{"compound": "NaCaSb", "space_group": "P4/nmm", "method": "MACE-MPA-0 (machine-learned potential)", "wavenumber of the lowest-lying optical phonon at the Brillouin zone centre (negative if imaginary) [cm-1]": -38.92}
{"compound": "Zn2SeTe", "space_group": "Amm2", "method": "DFT (PBE)", "wavenumber of the lowest-lying optical phonon at the Brillouin zone centre (negative if imaginary) [cm-1]": -60.74}
{"compound": "MgGeNP", "space_group": "P3m1", "method": "DFT (PBEsol)", "wavenumber of the lowest-lying optical phonon at the Brillouin zone centre (negative if imaginary) [cm-1]": 136.3}
{"compound": "Li2HgPb", "space_group": "P6_3/mmc", "method": "WC", "remark": "doubtful: differences from other cells or methods may come from unequal k-meshes, smearings or other settings", "wavenumber of the lowest-lying optical phonon at the Brillouin zone centre (negative if imaginary) [cm-1]": -51.31}